Formula, Space group, System, Method, Remark, Result
Ru, "P6₃/mmc, no. 194", "C_i–P_Ru defect pair, cell with 96 lattice sites, defect–defect distance 4.55 Å, 1 bridging host atom, C 6-fold coordinated to Ru", r2SCAN, "not checked against measurements; the interaction reaches far, so further shells and periodic images may matter", binding energy Eb (positive values indicate an attractive interaction) 0.171 eV
interstitial H in amorphous In-Sn-Zn oxide (In:Sn:Zn = 3:1:2), -, mean over sites, HSE06, a learned potential made the glass; not checked against measurements; in r2SCAN it would probably ionise first at some sites; a larger cell would probably lower r2SCAN's barrier at some sites, "Ea,min of a single metal-to-metal H hop, q = -1 0.82 eV"
amorphous oxide of Ga and Zn in the atomic ratio 1:1, -, "Ga atom (neighbours O at 1.79, 1.84, 1.87 and 1.89 Å; nearest metal Zn at 2.80 Å; 6.04 Å from the defect) at an O vacancy holding one H (charge 0; as H on metal; the missing O was bonded to 1 Ga and 3 Zn; nearest metals Zn at 1.7 Å, Zn at 2.0 Å, Ga at 2.2 Å, Zn at 2.7 Å and Zn at 3.0 Å)", r2SCAN, a learned potential made the glass; it may ionize in a larger cell; this form is never the stable one in HSE06, atomic s spin population ρs in the PAW sphere 0.005 electrons; p spin population ρp inside the atom's PAW sphere 0.002 electrons; d component of the site-projected spin magnetisation (PAW sphere) 0.000 electrons
alpha-Al2O3, R-3c, "C on O's site next to Si on Al's site, charge 0, spin 1/2, about C1 symmetry, nucleus: Si with 5 O at 1.79 to 1.99 Å and 1 C at 1.80 Å, part of the defect, 1.8 Å from the atom with the most spin", r2SCAN on HSE06 geometries, the isotropic part lacks core polarization, isotropic part of the ²⁹Si hyperfine tensor 46.3 MHz; anisotropic HF interaction constant b for ²⁹Si (defined by A∥ = a + 2b) -1.88 MHz